Simulation summary

Ag(001) on top of LiCl(001); r2SCAN+rVV10 with HSE06 band edges; n-type Schottky barrier 3.44 eV
P21/c MoO2(10-1) on Pca21 HfO2(210); r2SCAN+rVV10 with HSE06 band edges (remark: this method failed a lab check: a barrier's change between two metals on one substrate); n-type Schottky barrier 2.46 eV; p-type Schottky barrier 3.58 eV
IrSi/Si(001) Schottky junction; r2SCAN with HSE06 band edges; n-type Schottky barrier 0.646 eV; p-type Schottky barrier 0.473 eV; vs experimental value: IrSi on Si: Schottky barrier for electrons 0.93 eV ((100) face, n-type), Schottky barrier for holes 0.15 eV (p-type)
Cr(110) on top of LaPO4(001); r2SCAN+rVV10 with HSE06 band edges; n-type Schottky barrier 2.83 eV
hexagonal Ti2AlC(0001) on top of tetragonal LaSF(001); r2SCAN+rVV10 with HSE06 band edges (remark: this method failed a lab check: a barrier's change between two metals on one substrate); n-type Schottky barrier -0.382 eV; p-type Schottky barrier 2.74 eV
V(110) on HfO2(001) (baddeleyite structure); r2SCAN+rVV10 with HSE06 band edges; n-type Schottky barrier 1.48 eV
P4/mmm Sr2Nb5O9(001) on I-4 Cu2ZnSnSe4(100); r2SCAN+rVV10 with HSE06 band edges (remark: this method failed a lab check: a barrier's change between two metals on one substrate); n-type Schottky barrier 0.253 eV; p-type Schottky barrier 0.510 eV
interface between a-Sc2Zr2O7 and GaN; r2SCAN with hybrid band edges (remark: a learned potential made the glass; this method failed a lab check: barrier for electrons); electron injection barrier 1.62 eV